Computed values

Task: estimate the HSE result for LaAgAuGa2 in P4/nmm (remark: without LO-TO splitting).
Answer: ω_max(Γ) 204 cm-1

Task: estimate the r²SCAN result for CuNiO2 in C2/m (spins 120° spiral).
Answer: magnetic moment 0.0 μ_B/atom